DFT results

According to r²SCAN, EuNa2SiO4 [I-42m, #121] has a local magnetic moment on Eu of 6.84 μB. At the r²SCAN level, Fe4YAs12 [Im-3, #204] shows a local magnetic moment on Y of -0.11 μB and a local magnetic moment on Fe of 0.40 μB. At the r²SCAN level, PtNi4Fe3 [Pmma, #51] shows a local magnetic moment on Pt of 0.37 μB. According to r²SCAN, CuFeZrSc [F-43m, #216] has a local magnetic moment on Sc of -0.27 μB, a local magnetic moment on Zr of -0.39 μB, a local magnetic moment on Fe of 1.76 μB and a local magnetic moment on Cu of -0.06 μB. According to r²SCAN, Rh3GdB2 [P6/mmm, #191] has a local magnetic moment on Gd of 7.18 μB and a local magnetic moment on Rh of -0.03 μB. At the r²SCAN+U level, CrBaKO4 [Pnma, #62] shows a local magnetic moment on Cr of 0.77 μB. According to r²SCAN+rVV10, Np2CeTl2Se6 [C2/m, #12] has a local magnetic moment on Ce of 0.83 μB and a local magnetic moment on Np of 3.48 μB. At the r²SCAN+rVV10 level, C9H8ClCoN3O3 [Cc, #9] shows a local magnetic moment on Co of 2.56 μB and a local magnetic moment on Cl of 0.05 μB. According to r²SCAN, RuNiMnSi [F-43m, #216] has a local magnetic moment on Mn of 3.60 μB, a local magnetic moment on Ni of 0.81 μB and a local magnetic moment on Ru of 0.47 μB. According to r²SCAN+U, PuIn2TlCl6 [P2_1/c, #14] has a local magnetic moment on Pu of 4.72 μB. According to r²SCAN, NpNaKO3 [P2_1/m, #11] has a local magnetic moment on Np of 2.46 μB. According to r²SCAN, Pd12MnSc3 [P4/mmm, #123] has a local magnetic moment on Mn of 4.20 μB. According to r²SCAN+rVV10, Ac3N3Br [R-3, #148] has a local magnetic moment on N of 0.05 μB. At the r²SCAN+rVV10 level, U3SrCs2S8 [R3m, #160] shows a local magnetic moment on U of 1.93 μB. At the r²SCAN level, Fe2NbTi [P4/mmm, #123] shows a local magnetic moment on Ti of -0.80 μB, a local magnetic moment on Nb of -0.54 μB and a local magnetic moment on Fe of 1.77 μB. According to r²SCAN+U+rVV10, MnOAt2 [C2/m] has a local magnetic moment on Mn of 3.21 μB. According to r²SCAN+U+rVV10, linarite (PbCuSO6H2) has a local magnetic moment on Cu of 0.72 μB. In experiments on PbCuSO6H2 (phase not stated), the ordered moment is 0.5 μB (single crystal, for Cu, 1.7 K, approximate; incommensurate helical structure, neutron diffraction). At the r²SCAN level, V4CuSe8 [F-43m, #216] shows a local magnetic moment on Cu of -0.06 μB and a local magnetic moment on V of 1.50 μB. At the r²SCAN+rVV10 level, CrCoSe4 [C2/m, #12] shows a local magnetic moment on Co of 0.19 μB and a local magnetic moment on Cr of 2.59 μB. At the r²SCAN level, In2Co21B6 [Fm-3m, #225] shows a local magnetic moment on In of -0.05 μB and a local magnetic moment on B of -0.10 μB. At the r²SCAN level, GdCr2Si2 [I4/mmm] shows a local magnetic moment on Gd of 7.08 μB. According to r²SCAN+U, BaMoOF4 [Pbcm] has a local magnetic moment on Mo of 1.10 μB and a local magnetic moment on O of -0.06 μB. At the r²SCAN+rVV10 level, Pu2CaTe4 [I-42d, #122] shows a local magnetic moment on Pu of 5.00 μB and a local magnetic moment on Te of -0.11 μB. According to r²SCAN, Fe4WHf [F-43m, #216] has a local magnetic moment on Hf of -0.24 μB, a local magnetic moment on W of 0.04 μB and a local magnetic moment on Fe of 2.50 μB.